Computed values

* SnGe3S8 in C2/m: HSE06+D3(BJ) calculated smallest direct gap 1.589 eV, hole mass (harmonic mean over directions) 0.532 m_e
* SrSnTe2 in R-3m: DFT-PBEsol lowest optical phonon at the zone centre (negative if imaginary) 64.85 cm⁻¹